formula & space group & case & theory & result \\
\hline
ZrMo2N3 & P6_322 & +2.4% (11-20) biaxial strain, out-of-plane dimension fixed & PET-OMat-S (machine-learned potential) & strain energy 26.10 meV atom⁻¹; average in-plane stress (tensile positive) 15.04 GPa \\
2H delafossite CuGaO2 & - & (0001) plane strained biaxially by -1% & PET-MAD-S 1.6 (machine-learned potential) & strain energy 2.109 meV atom⁻¹; average in-plane stress (tensile positive) -3.160 GPa \\
Cu2Sc2S3Se & C2 & -3% strain applied along the [100] axis & DFT (PBEsol) & strain energy 1.739 meV atom⁻¹ \\
WMoGeSi3 & Amm2 & uniaxially strained by -2.25% along [001], zero transverse strain & DFT (PBE) & strain energy 10.99 meV atom⁻¹; uniaxial stress (+ tensile, − compressive) -11.61 GPa \\
α-Ta5Si3 & I4/mcm & -2% biaxial strain in the (110) plane & PET-OMAD-S (machine-learned potential) & strain energy 16.66 meV atom⁻¹; average in-plane stress (tensile positive) -8.830 GPa \\
inverse perovskite Ba3PbO & Pm-3m & -2.4% biaxial strain in the (001) plane, other dimensions held & MACE-MPA-0 (machine-learned potential) & strain energy 11.19 meV atom⁻¹; average in-plane stress (tensile positive) -2.373 GPa \\
SrLiSn & P6_3/mmc & +1.5% (0001) biaxial strain, out-of-plane dimension fixed & TPSS & strain energy 3.317 meV atom⁻¹; average in-plane stress (tensile positive) 1.209 GPa \\
MgCdZn2O4 & Amm2 & [001], [010] shear strain component = +0.75% & DFT (PBEsol) & strain energy 0.034 meV atom⁻¹; shearing stress 0.112 GPa \\
W2N & P-31m & +2% (0001) biaxial strain, out-of-plane dimension fixed & PET-OMat-S (machine-learned potential) & strain energy 19.77 meV atom⁻¹; average in-plane stress (tensile positive) 11.91 GPa \\
MgZn4O5 & I-4m2 & uniaxially strained by -2.25% along [001], zero transverse strain & rigid-ion Morse (force field) & strain energy 3.094 meV atom⁻¹; uniaxial stress (+ tensile, − compressive) -3.783 GPa \\
Tl4Ga4SSe7 & Pm & (001) plane strained biaxially by +2% & r2SCAN+rVV10 & strain energy 5.578 meV atom⁻¹; average in-plane stress (tensile positive) 1.556 GPa \\
SrGa2Se4 & Cccm & (010) plane strained biaxially by +2.4% & MACE-MPA-0 (machine-learned potential) & strain energy 7.621 meV atom⁻¹; average in-plane stress (tensile positive) 1.726 GPa \\
BaSrZrSnO6 & F-43m & +1.6% (001) biaxial strain, out-of-plane dimension fixed & rigid-ion Morse (force field) & strain energy 8.632 meV atom⁻¹; average in-plane stress (tensile positive) 5.831 GPa \\
K3Re2OBr10 & I4/mmm & -1% strain applied along the [001] axis & MACE-MPA-0 (machine-learned potential) & strain energy 0.122 meV atom⁻¹; uniaxial stress (+ tensile, − compressive) -0.114 GPa \\
Ti4CN3 & Pmmm & +4.5% biaxial strain in the (001) plane & MACE-MPA-0 (machine-learned potential) & strain energy 65.93 meV atom⁻¹; average in-plane stress (tensile positive) 22.24 GPa \\
BeFeNi2 & P4/mmm & +1.5% biaxial strain in the (001) plane & PET-OMat-S (machine-learned potential) & strain energy 3.149 meV atom⁻¹; average in-plane stress (tensile positive) 3.209 GPa \\
GaAl2B3N6 & P3m1 & [11-20], [1-100] shear strain component = +1.5% & SevenNet-l3i5 (machine-learned potential) & strain energy 0.167 meV atom⁻¹; shearing stress 0.460 GPa \\
high-temperature clinoenstatite (MgSiO3) & - & (010) plane strained biaxially by +0.5% & PET-OMat-S (machine-learned potential) & strain energy 0.349 meV atom⁻¹; average in-plane stress (tensile positive) 1.055 GPa \\
BaGa2As2 & P2_1/c & (001) plane strained biaxially by +1.2% & DFT (PBE) & strain energy 1.118 meV atom⁻¹; average in-plane stress (tensile positive) 0.566 GPa \\
AgF & Pm-3m & +1% biaxial strain in the (001) plane & PET-OMat-S (machine-learned potential) & strain energy 0.851 meV atom⁻¹; average in-plane stress (tensile positive) 1.036 GPa \\
FeCoPtNi & Pmmm & (001) plane strained biaxially by +1.6% & SevenNet-l3i5 (machine-learned potential) & strain energy 5.409 meV atom⁻¹; average in-plane stress (tensile positive) 4.205 GPa \\
HgZnSeTe & R3m & -3% strain applied along the [0001] axis & MACE-MPA-0 (machine-learned potential) & strain energy 5.050 meV atom⁻¹; uniaxial stress (+ tensile, − compressive) -1.743 GPa \\
YTlBr4 & Cmmm & +2.25% strain applied along the [001] axis & DFT (PBEsol) & strain energy 1.460 meV atom⁻¹; uniaxial stress (+ tensile, − compressive) 0.571 GPa \\
2H-PbI2 & P-3m1 & (0001) plane strained biaxially by +3% & DFT (LDA) & strain energy 6.004 meV atom⁻¹; average in-plane stress (tensile positive) 0.796 GPa \\
TiSSe & - & two-dimensional (2D) nanosheet, -1.2% equibiaxial in-plane strain & GFN1-xTB (tight binding) & strain energy 1.657 meV atom⁻¹; average in-plane stress σ2D (+ tensile, − compressive) -0.580 N/m \\
YTaAg3Ga3 & P-4m2 & +1.5% (110) biaxial strain, out-of-plane dimension fixed & DFT (r2SCAN) & strain energy 5.426 meV atom⁻¹; average in-plane stress (tensile positive) 3.126 GPa \\
Hf3ZrO8 & P1 & +3% shear strain between [010] and [001] & DFT (r2SCAN) & strain energy 3.320 meV atom⁻¹; shearing stress 3.029 GPa \\
Ni9Al3C & P4/mmm & +2.4% (001) biaxial strain, out-of-plane dimension fixed & DFT (PBE) & strain energy 15.39 meV atom⁻¹; average in-plane stress (tensile positive) 8.741 GPa \\
dhcp Ag & - & (0001) plane strained biaxially by +1.2% & GFN1-xTB (tight binding) & strain energy 1.967 meV atom⁻¹; average in-plane stress (tensile positive) 1.415 GPa \\
Re2N3F3 & C2 & uniaxially strained by +1.5% along [001], zero transverse strain & DFT (PBEsol) & strain energy 1.460 meV atom⁻¹; uniaxial stress (+ tensile, − compressive) 3.120 GPa \\
Al2O3 & R3m & +1.2% strain applied along the [0001] axis & PET-MAD-S 1.6+D3(BJ) (machine-learned potential) & strain energy 1.648 meV atom⁻¹; uniaxial stress (+ tensile, − compressive) 4.794 GPa \\
CdPSe3 & R-3 & -1% biaxial strain in the (0001) plane & r2SCAN+D3(BJ) & strain energy 1.936 meV atom⁻¹; average in-plane stress (tensile positive) -1.162 GPa \\